DFT results

| Compound | System | Method | Remark | Overall free-energy barrier ΔG‡ (25 °C, largest climb from the reactants or any earlier minimum) [kJ/mol] | log10(k_Eyring/s⁻¹) per bond at 25 °C with 1 mol/L etchant |
|---|---|---|---|---|---|
| the aqueous cleavage of the Si-O bond of Si(OSiH3)2(OH)-OSiH3 (a cluster model of SiO2) by water (helped by acetic acid) | 3 further explicit waters, etchant at 1 mol/L, associative path | r2SCAN-D4/SMD//B3LYP-D4 | this method missed its lab check | 71.1 | 0.3 |